## In2Ga5Sb7 (I-4m2), Zn substituting for Ga (site 1 of 3), 1 in 10
SOGGA results
substitution energy E_sub: 0.42 eV

## SrCa3Hf4O12 (No. 6), point defect Sb(Ca) (site 2 of 3), site fraction 1/6
SevenNet-l3i5 (machine-learned potential) results
substitution energy E_sub: 5.96 eV